* Pb3Hf3N8 (Imm2), C dopant on a N site (C_N) (site 4 of 4), substituted fraction x = 1/16: PBE (remark: doubtful) ΔE_sub 3.27 eV